Calculated properties

Calculations on AgSi23 (silver silicide) (#223) with r²SCAN yield a smallest silicon–silicon separation d_min of 2.36 Å and a nearest-neighbour Ag–Si distance of 3.23 Å.

Calculations on C20H14CuN10O14S4 (#2) with r2SCAN+rVV10 yield a nearest-neighbour Cu–O distance of 1.94 Å.

Calculations on intermetallic Sc12Co6Rh (#204) with r²SCAN yield a smallest cobalt–cobalt separation d_min of 2.14 Å, a nearest-neighbour Sc–Co distance of 2.48 Å and a nearest-neighbour Sc–Rh distance of 3.10 Å.

Calculations on Ba2ScNpO6 (barium scandium neptunium oxide) (#225) with r²SCAN yield a nearest-neighbour Sc–O distance of 2.11 Å, a nearest-neighbour Np–O distance of 2.13 Å and a nearest-neighbour Ba–O distance of 3.00 Å.

Calculations on CuMnTiS4 (copper manganese titanium sulfide) (#74) with r²SCAN yield a nearest-neighbour Cu–S distance of 2.25 Å, a nearest-neighbour Ti–S distance of 2.42 Å and a nearest-neighbour Mn–S distance of 2.43 Å.

Calculations on AgZn(SO4)2 (C2/m) with r²SCAN yield a nearest-neighbour S–O distance of 1.46 Å, a nearest-neighbour Zn–O distance of 2.01 Å and a nearest-neighbour Ag–O distance of 2.12 Å.

With r2SCAN+U, we obtain for Mn3Cr2O8 (manganese chromium oxide) (#12) a nearest-neighbour Mn–O distance of 1.87 Å and a nearest-neighbour Cr–O distance of 1.89 Å.

With r2SCAN+rVV10, we obtain for C18H28N4O8 (#2) a nearest-neighbour H–N distance of 1.04 Å, a nearest-neighbour C–H distance of 1.07 Å, a nearest-neighbour H–O distance of 1.21 Å, a nearest-neighbour C–O distance of 1.24 Å and a nearest-neighbour C–N distance of 1.34 Å.

Calculations on BaHfB2O6 (#167) with r²SCAN yield a nearest-neighbour B–O distance of 1.37 Å, a nearest-neighbour Hf–O distance of 2.07 Å and a nearest-neighbour Ba–O distance of 2.79 Å.

Calculations on intermetallic FeRh2Pt9 (#123) with r²SCAN yield a nearest-neighbour Fe–Pt distance of 2.72 Å, a smallest platinum–platinum separation d_min of 2.72 Å and a nearest-neighbour Rh–Pt distance of 2.72 Å.

Calculations on ordered Sr0.5Ca0.5Ni2Si (#187) with r²SCAN yield a nearest-neighbour Ni–Si distance of 2.33 Å, a nearest-neighbour Ca–Ni distance of 2.83 Å and a nearest-neighbour Sr–Ni distance of 3.00 Å.

With r2SCAN+U, we obtain for Cu2MnAs2O8 (#2) a nearest-neighbour As–O distance of 1.68 Å, a nearest-neighbour Cu–O distance of 1.90 Å and a nearest-neighbour Mn–O distance of 2.12 Å.

With r²SCAN, we obtain for Rh6In2Sn3B2 (rhodium indium tin boride) (#189) a nearest-neighbour Rh–B distance of 2.16 Å, a nearest-neighbour Sn–B distance of 2.67 Å and a nearest-neighbour Rh–In distance of 2.88 Å.

With r²SCAN, we obtain for Na2NbO6As (#15) a nearest-neighbour As–O distance of 1.66 Å, a nearest-neighbour Nb–O distance of 1.78 Å and a nearest-neighbour Na–O distance of 2.30 Å.

With r2SCAN+rVV10, we obtain for MnSbS3 (#62) a nearest-neighbour Mn–S distance of 2.28 Å and a nearest-neighbour Sb–S distance of 2.50 Å.

With r²SCAN, we obtain for intermetallic SrTiPt2Al (#119) a nearest-neighbour Pt–Al distance of 2.57 Å, a nearest-neighbour Ti–Pt distance of 2.57 Å and a nearest-neighbour Sr–Pt distance of 3.28 Å.

Calculations on LaMoN3 (lanthanum molybdenum nitride) (#40) with r²SCAN yield a nearest-neighbour Mo–N distance of 1.78 Å and a nearest-neighbour La–N distance of 2.45 Å.

With r²SCAN, we obtain for intermetallic Ta3V8Al (#156) a smallest vanadium–vanadium separation d_min of 2.45 Å, a nearest-neighbour Ta–V distance of 2.91 Å and a nearest-neighbour V–Al distance of 2.91 Å.

With r2SCAN+U, we obtain for RbUCl4 (rubidium uranium chloride) (#15) a nearest-neighbour U–Cl distance of 2.87 Å and a nearest-neighbour Rb–Cl distance of 3.36 Å.

Calculations on VMgCaO4F (#15) with r²SCAN yield a nearest-neighbour V–O distance of 1.70 Å, a nearest-neighbour Mg–F distance of 1.92 Å and a nearest-neighbour Ca–F distance of 2.25 Å.

Calculations on Ba4YbMn3O12 (barium ytterbium manganese oxide) (#166) with r2SCAN+U yield a nearest-neighbour Mn–O distance of 1.85 Å, a nearest-neighbour Yb–O distance of 2.15 Å and a nearest-neighbour Ba–O distance of 2.83 Å.

With r2SCAN+U+rVV10, we obtain for Co5FeO12 (cobalt iron oxide) (#12) a nearest-neighbour Co–O distance of 1.87 Å and a nearest-neighbour Fe–O distance of 1.87 Å.

With r²SCAN, we obtain for intermetallic ZrIr2Pd (#123) a nearest-neighbour Ir–Pd distance of 2.80 Å and a nearest-neighbour Zr–Ir distance of 2.80 Å.

With r²SCAN, we obtain for ordered NbAs0.5P0.5 (#44) a nearest-neighbour Nb–P distance of 2.54 Å and a nearest-neighbour Nb–As distance of 2.61 Å.

Calculations on intermetallic La3MgPt8 (#160) with r²SCAN yield a smallest platinum–platinum separation d_min of 2.70 Å, a nearest-neighbour Mg–Pt distance of 3.01 Å and a nearest-neighbour La–Pt distance of 3.09 Å.

Calculations on NiCuSi (nickel copper silicide) (#11) with r²SCAN yield a nearest-neighbour Ni–Si distance of 2.30 Å and a nearest-neighbour Cu–Si distance of 2.34 Å.

Calculations on C6H10INO2 (#2) with r2SCAN+rVV10 yield a nearest-neighbour H–N distance of 1.02 Å, a nearest-neighbour C–H distance of 1.09 Å, a nearest-neighbour C–O distance of 1.22 Å, a nearest-neighbour C–N distance of 1.34 Å and a nearest-neighbour C–I distance of 2.20 Å.

Calculations on K2UAs2O9 (Pmmn) with r²SCAN yield a nearest-neighbour As–O distance of 1.63 Å, a nearest-neighbour U–O distance of 1.79 Å and a nearest-neighbour K–O distance of 2.73 Å.

Calculations on Fe4CoGe2 (iron cobalt germanide) (#166) with r²SCAN yield a smallest iron–iron separation d_min of 2.42 Å, a nearest-neighbour Fe–Co distance of 2.44 Å and a nearest-neighbour Fe–Ge distance of 2.46 Å.

Calculations on CH6GeI3N3 (P21/c) with r2SCAN+rVV10 yield a nearest-neighbour N–H distance of 1.01 Å, a nearest-neighbour C–N distance of 1.33 Å, a nearest-neighbour Ge–I distance of 2.81 Å and a nearest-neighbour H–I distance of 2.81 Å.

With r²SCAN, we obtain for CrMnAs2 (P-3m1) a nearest-neighbour Cr–As distance of 2.58 Å and a nearest-neighbour Mn–As distance of 2.60 Å.

Calculations on Pb3GeSe4 (R3m) with r2SCAN+rVV10 yield a nearest-neighbour Ge–Se distance of 2.58 Å and a nearest-neighbour Pb–Se distance of 3.02 Å.